First-principles data

| crystal | case | theory | remark | σ_MT(E = 100 eV) [Å²] | σ_MT(E = 300 eV) [Å²] | σ_MT(E = 1000 eV) [Å²] | σ_MT(E = 3000 eV) [Å²] |
|---|---|---|---|---|---|---|---|
| isolated La⁰–Re⁰ atom pair | lowest-energy electronic solution found, classical scattering integral over the repulsive part of the pair potential, energy as E_CM | scalar-relativistic r²SCAN | not checked against measurements | 5.37 | 3.68 | 2.19 | 1.24 |